DFT results

compound, case, functional, remark, result
amorphous indium gallium zinc oxide with an atomic ratio of In:Ga:Zn = 3:1:2, "In atom (bonded to 5 O; 3.28 Å from the defect) at interstitial H (charge -1; as H on metal; nearest metals In at 1.8 Å, Ga at 2.2 Å, Zn at 2.3 Å, In at 3.1 Å and In at 3.3 Å)", r2SCAN, "such values missed their lab check, which had only other elements; a learned potential made the glass; usually not the lowest form at this charge; the sign means little, as η is near 1", ¹¹⁵In C_Q -160 MHz; EFG asymmetry parameter η 0.93
amorphous InGaZnO4, "In atom (bonded to 5 O and 1 H; to 6 O without the defect; 2.14 Å from the defect) at an O vacancy holding two H (charge +2; as one H on metal and a hydroxyl; the missing O was bonded to 2 In and 1 Ga; nearest metals Ga at 1.8 Å, In at 2.1 Å, In at 3.0 Å, Ga at 3.7 Å and Ga at 3.7 Å)", HSE06 on r²SCAN geometries, "such values missed their lab check, which had only other elements; a learned potential made the glass", ¹¹⁵In C_Q -325 MHz
am-In2O3, "In atom (bonded to 6 O; 2.52 Å from the defect) at interstitial H (charge +1; as a hydroxyl; nearest metals In at 2.5 Å, In at 2.5 Å, In at 2.6 Å, In at 2.7 Å and In at 2.8 Å)", LAK on r²SCAN geometries, "such values missed their lab check, which had only other elements; a learned potential made the glass", ¹¹⁵In C_Q 124 MHz
amorphous In-Ga-Zn oxide (In:Ga:Zn = 2:1:1), "In atom (neighbours O at 2.05, 2.13, 2.19, 2.24 and 2.36 Å; H at 1.91 Å; nearest metal Ga at 3.06 Å; 1.91 Å from the defect) at an O vacancy holding two H (charge 0; as two H on metals; the missing O was bonded to 3 In and 1 Zn; nearest metals In at 2.0 Å, In at 2.2 Å, In at 2.3 Å, Zn at 3.1 Å and Ga at 3.6 Å)", LAK on r²SCAN geometries, "such values missed their lab check, which had only other elements; a learned potential made the glass", ¹¹⁵In C_Q 234 MHz; EFG asymmetry parameter η 0.81
amorphous indium gallium zinc oxide with an atomic ratio of In:Ga:Zn = 4:2:3, "In atom (with a share of the trapped electrons; neighbours O at 2.10, 2.16, 2.20 and 2.56 Å; nearest metal In at 2.83 Å; 5.02 Å from the defect) at interstitial H (charge -1; as a hydroxyl; nearest metals Ga at 2.4 Å, Zn at 2.6 Å, Zn at 2.8 Å, In at 2.9 Å and Ga at 3.0 Å)", LAK on r²SCAN geometries, "such values missed their lab check, which had only other elements; a learned potential made the glass; metals trap two of the electrons, and in HSE06 such forms are almost never as stable as charge +1", ¹¹⁵In C_Q -185 MHz; EFG asymmetry parameter η 0.65
amorphous indium gallium zinc oxide with an atomic ratio of In:Ga:Zn = 5:1:6, "In atom (bonded to 5 O; to 4 O without the defect; 3.18 Å from the defect) at an O vacancy (charge +2; the missing O was bonded to 1 In and 3 Zn; nearest metals Zn at 1.8 Å, Zn at 2.4 Å, Zn at 2.5 Å, Zn at 2.9 Å and In at 3.2 Å)", HSE06 on r²SCAN geometries, "such values missed their lab check, which had only other elements; a learned potential made the glass", ¹¹⁵In C_Q -190 MHz
amorphous In-Ga-Zn oxide (In:Ga:Zn = 5:1:3), "In atom (neighbours O at 1.99, 2.09, 2.15, 2.17 and 2.23 Å; nearest metal Zn at 2.93 Å; 2.33 Å from the defect) at an O vacancy (charge +2; the missing O was bonded to 3 In and 1 Zn; nearest metals In at 2.3 Å, In at 2.3 Å, Zn at 2.6 Å, In at 2.6 Å and In at 3.7 Å)", HSE06 on r²SCAN geometries, "such values missed their lab check, which had only other elements; a learned potential made the glass; the sign means little, as η is near 1", ¹¹⁵In C_Q -290 MHz; EFG asymmetry parameter η 0.92
amorphous oxide of In and Ga in the atomic ratio 3:1, "In atom (bonded to 5 O; to 6 O without the defect; 2.52 Å from the defect) at an O vacancy holding one H (charge +1; as H on metal; the missing O was bonded to 3 In and 1 Ga; nearest metals Ga at 1.7 Å, In at 2.2 Å, In at 2.5 Å, Ga at 3.3 Å and In at 3.4 Å)", HSE06 on r²SCAN geometries, "such values missed their lab check, which had only other elements; a learned potential made the glass", ¹¹⁵In C_Q 137 MHz